Simulation summary

Compound	Space group	Functional	Electrons per atom (filled shells, Cl 3p)	Band centre from the valence band top (filled shells, Cl 3p) [eV]
CsAg2BrCl2	P21/m, no. 11	r2SCAN+rVV10	5.7	-1.88